First-principles data

DFT-r2SCAN gives Ta solute atom at the Σ3 (112) symmetric tilt grain boundary about [1$\bar{1}$0] in fcc Cu (most stable site, one solute atom per 0.63 nm²) a shortest Ta–Cu interatomic distance involving the solute of 2.57 Å, a Bader charge of the Ta solute of 1.20 e and a Voronoi volume V$_V$ of solute Ta of 12.8 Å3.